DFT-HSE06 gives Nb$_{3}$TiCN$_{2}$ (space group #71) a volume per atom of 11.7 A^3/atom.
DFT-r2SCAN predicts that KLu$_{2}$NbO$_{6}$ (space group #146) (remark: doubtful) has a harmonic mean of the directional hole effective masses of 2.571 m₀.
rVV10 predicts that Ge$_{2}$As$_{2}$Te$_{5}$ (space group #164) (uniaxial strain ∥ [11-20]: -1.5%) has a lowest ω$_{opt}$(Γ) (< 0 if imaginary) of -77.54 cm^-1.
rSCAN predicts that TiAl3 (space group P63/mmc) has a volume per atom of 15.6 A^3/atom.
DFT-HSE06 gives Ga$_{2}$PSb (space group #115) a calculated minimum vertical band gap of 0.856 eV.
TM predicts that Ba$_{3}$MgC$_{4}$N$_{8}$ (space group #166) (remark: doubtful: the cell and its end members may not have kept one structure) has a mixing enthalpy with respect to R-3m MgCN$_{2}$ and R-3m BaCN$_{2}$ of 73.67 meV/atom.
PET-MAD-S 1.6 (machine-learned potential) predicts that In2GaAlSe4 (space group C2) (+1.5% biaxial strain in the (001) plane) (remark: doubtful: it relaxed to a cell whose proportions differ from the given one's by over 8%) has a volume per atom of 28.7 A^3/atom.
WC predicts that HfSi (space group Cmcm) has a near-Fermi-level density of states (DOS, window half-width ≈ 0.2 eV) of 0.260 states/eV per atom.
DFT-HSE06 gives Sn$_{2}$HfSiO$_{8}$ (space group #65) a calculated E$_{gap}$ of 4.09 eV.
r2SCAN+D4 gives N2O (space group Pnma) a volume per atom of 15.2 A^3/atom.
DFT-HSE06 predicts that alpha-PbO (space group #129) (uniaxial strain ∥ [001]: -3%) has a calculated E$_{gap}$ of 1.85 eV. In experiments on unstrained PbO (litharge (α, tetragonal), P4/nmm), the band gap is 1.9 eV.
SevenNet-0 (machine-learned potential) predicts that Al$_{4}$N$_{2}$PSb (space group #6) has a volume per atom of 16.5 A^3/atom.